First-principles data

Y4SeS2 [R-3m] by HSE06 hybrid DFT -> volume 24 Å³ per atom